{"formula": "rutile-type zinc(II) fluoride", "case": "2.5 GPa", "xc": "DFT (r2SCAN)", "theoretical Eg [eV]": 4.58, "experiment": "ZnF2 (P42/mnm) at ambient pressure: band gap = 7.0 eV"}
{"formula": "In2Ga2AlP5 (indium gallium aluminum phosphide)", "sg": "R3m", "case": "biaxially strained by -3.6% in the (0001) plane, cell otherwise fixed", "xc": "DFT (r2SCAN)", "theoretical Eg [eV]": 1.13}
{"formula": "TiSi4C5", "sg": "I-4m2", "xc": "vdW-DF-C09", "volume [A^3/atom]": 11.1}
{"formula": "LaHg2", "sg": "P6/mmm", "case": "-3% biaxial strain in the (0001) plane", "xc": "DFT-PBE", "remark": "without LO-TO splitting", "highest optical phonon frequency at Γ [cm^-1]": 127}
{"formula": "ZrHf5CN5", "sg": "Cm", "case": "ε_[001] = -2.4%, uniaxial", "xc": "DFT (r2SCAN)", "DOS within ~0.4 eV of EF [states/eV per atom]": 0.270, "strain energy [meV atom⁻¹]": 8.708, "σ (uniaxial, tension positive) [GPa]": -10.16}
{"formula": "ReMoS2Te2", "case": "two-dimensional crystal, uniaxial Δa/a0 = +2.4% at fixed transverse dimensions, with a the shortest lattice vector", "xc": "DFT-PBE", "remark": "doubtful", "workfunction [eV]": 3.66}
{"formula": "Ag3Cu3Sn2 intermetallic", "sg": "Amm2", "case": "ε_biax = -0.8% in the (001) plane", "xc": "DFT-PBEsol", "DOS within ~0.2 eV of EF [states/eV per atom]": 0.262, "average in-plane stress (tensile positive) [GPa]": -1.154}
{"formula": "ZrTiCo2Sb2 (zirconium titanium cobalt antimonide)", "sg": "P-4m2", "xc": "r²SCAN+rVV10", "remark": "doubtful", "CBM effective mass [m0]": 1.73}
{"formula": "ordered Zr0.25Ti0.75N", "sg": "R-3m", "case": "ε_biax = -0.8% in the (0001) plane", "xc": "DFT-PBE", "theoretical Eg [eV]": 0.00}
{"formula": "ordered ZnS0.6Te0.4", "sg": "R3m", "xc": "Stillinger-Weber (force field)", "volume [A^3/atom]": 23.4}
{"formula": "NbTi2MoS8 (niobium titanium molybdenum sulfide)", "sg": "P-6m2", "case": "uniaxial [11-20] strain of +1.6%, laterally clamped", "xc": "GFN1-xTB (tight binding)", "theoretical Eg [eV]": 0.00}
{"formula": "ordered GaP0.75As0.25", "sg": "P-4m2", "xc": "DFT-PBE", "remark": "without LO-TO splitting", "highest optical phonon frequency at Γ [cm^-1]": 362}
{"formula": "CrAlB3 (chromium aluminum boride)", "sg": "Cm", "xc": "DFT-PBE", "remark": "doubtful: it includes the strain energy of another functional's geometry", "heat of formation [eV/atom]": -0.10}
{"formula": "ZnMgGe2O6", "sg": "R3", "xc": "DFT-PBE", "remark": "doubtful: it includes the strain energy of another functional's geometry", "heat of formation [eV/atom]": -1.82}
{"formula": "TiWNiCu intermetallic", "sg": "P4mm", "xc": "DFT-PBEsol", "DOS within ~0.2 eV of EF [states/eV per atom]": 0.735, "average Fermi velocity [10⁵ m/s]": 2.598}
{"formula": "HfTaC2 (hafnium tantalum carbide)", "sg": "P2/m", "xc": "PBE+rVV10L", "remark": "doubtful: it includes the strain energy of another functional's geometry", "heat of formation [eV/atom]": -0.88}